## KAlSi3O8 in P3, compare: structure
PBE against the same structure results
E_PBE − E_PBE(lower structure in the trial's report): 20 meV/atom

## SrTa2O6 (strontium tantalum oxide) in P4/mmm, compare: structure
PBE against the same structure results
E_PBE − E_PBE(lower structure in the trial's report): 23 meV/atom

## PbWO4 (lead tungsten oxide) in I41/amd, compare: structure
PBE against the same structure results
E_PBE − E_PBE(lower structure in the trial's report): 20 meV/atom

## ZnAl2Se4 (zinc aluminum selenide) in Amm2, compare: structure
PBE against the same structure results
E_PBE − E_PBE(lower structure in the trial's report): 43 meV/atom

## CsOH·2H2O in P4mm, compare: structure
PBE against the same structure results
E_PBE − E_PBE(lower structure in the trial's report): 8 meV/atom